Simulation summary

the reactant complex of the gas-phase ligand exchange Ti(N(CH3)2)3Cp + AlH3 → TiH(N(CH3)2)3 + AlH2Cp, singlet
functional: ωB97M-V//ωB97X-D3(BJ)
remark: not checked against measurements
enthalpy at 298 K relative to the separated reactants: -126.9 kJ/mol